DFT (LDA) gives hcp manganese (at 10 GPa, started as hcp) a DOS within ~0.2 eV of E_F of 1.206 states/eV per atom and an enthalpy relative to the P63/mmc phase of -18.20 meV per atom. rVV10 predicts that CoIr₂In₃ (space group P3̄m1) (on the lattice of CoNi2In3) has a DOS within ~0.2 eV of E_F of 0.445 states/eV per atom, a spin polarization near E_F of 39.86 %, a maximum atom-resolved spin moment of 0.816 μB, a magnetocrystalline anisotropy K per atom (K > 0 for an easy axis) of 0.018 meV per atom, a K_MCA (> 0 for an easy axis) of 0.183 MJ/m³ and an orbital moment of the most magnetic element of 0.029 μB. DFT-PBEsol gives 1T-palladium diselenide (+3.6% shear strain between [0001] and [1-100]) a DOS within ~0.2 eV of E_F of 0.406 states/eV per atom, a ⟨v_F⟩ of 5.790 10⁵ m/s, an energy difference ΔE with respect to the unstrained lattice of 1.637 meV per atom and a stress in shear of 0.920 GPa. DFT-PBEsol predicts that cobalt monogermanide (space group P6/mmm) has a DOS within ~0.2 eV of E_F of 0.458 states/eV per atom, a modulus of rigidity (Hill average) of 105.7 GPa, an E_VRH of 265.6 GPa, a C11 of 331.2 GPa, a C12 of 125.3 GPa and a C13 of 89.98 GPa. hybrid DFT (HSE06) gives LaRhSiP (space group P4/nmm) a DOS within ~0.2 eV of E_F of 0.315 states/eV per atom, a modulus of rigidity (Hill average) of 62.36 GPa, an E_VRH of 157.1 GPa, a C11 of 209.3 GPa, a C12 of 96.71 GPa and a C13 of 51.14 GPa. SCAN predicts that Mg₃Lu₄Al (space group P4/mmm) (on the lattice of Mg3Sc4Al) has a DOS within ~0.2 eV of E_F of 0.746 states/eV per atom. WC gives Mg2TiAl (space group P4/mmm) a DOS within ~0.2 eV of E_F of 0.584 states/eV per atom and a ⟨v_F⟩ of 3.735 10⁵ m/s. r²SCAN+D3(BJ) gives Hf₂NbS₅Te (space group Cm) (-1.5% uniaxial strain along [100]) a DOS within ~0.2 eV of E_F of 0.353 states/eV per atom, an energy difference ΔE with respect to the unstrained lattice of 2.195 meV per atom and a σ (uniaxial, tension positive) of -1.986 GPa. vdW-DF2 gives CoAlGe (space group P4/nmm) a DOS within ~0.2 eV of E_F of 0.423 states/eV per atom, a spin polarization near E_F of 33.93 %, a maximum atom-resolved spin moment of 0.418 μB, a magnetocrystalline anisotropy K per atom (K > 0 for an easy axis) of 0.009 meV per atom, a K_MCA (> 0 for an easy axis) of 0.099 MJ/m³ and an orbital moment of the most magnetic element of 0.020 μB. MS-PBEl gives SnTiS₂Se₂ (space group P1̄) (on the lattice of SnSiS2Se2) a DOS within ~0.2 eV of E_F of 0.195 states/eV per atom. DFT (r2SCAN) gives V₄MnRu (space group P4/mmm) (+3% shear strain between [100] and [001]) a DOS within ~0.2 eV of E_F of 0.565 states/eV per atom, an energy difference ΔE with respect to the unstrained lattice of 3.521 meV per atom and a stress in shear of 2.949 GPa. BLYP gives In₄GaP₅ (space group R3̄m) (remark: doubtful) a DOS within ~0.2 eV of E_F of 0.504 states/eV per atom. DFT (r2SCAN) gives WNb₄ (space group C2/m) (on the lattice of WMo4) a DOS within ~0.2 eV of E_F of 0.985 states/eV per atom. optB88-vdW predicts that FeV2S6 (space group C2/m) (-1% uniaxial strain along [010]) has a DOS within ~0.2 eV of E_F of 0.407 states/eV per atom. DFT (r2SCAN) predicts that niobium monocarbide (space group P6̄m2) has a DOS within ~0.2 eV of E_F of 0.792 states/eV per atom, a ⟨v_F⟩ of 3.691 10⁵ m/s, a modulus of rigidity (Hill average) of 94.50 GPa, an E_VRH of 254.8 GPa, a ΔE relative to the B1 phase of 440.0 meV per atom and a ν (Hill average) of 0.348. In experiments on NbC (Fm-3m), the shear modulus is 167 GPa (average shear modulus), the Young's modulus is 580 GPa and the Poisson's ratio is 0.22 (298 K). hybrid DFT (HSE06) gives Fe₂Ni₅Zn (space group I4/mmm) a DOS within ~0.2 eV of E_F of 0.375 states/eV per atom, a spin polarization near E_F of -45.06 % and a maximum atom-resolved spin moment of 3.200 μB.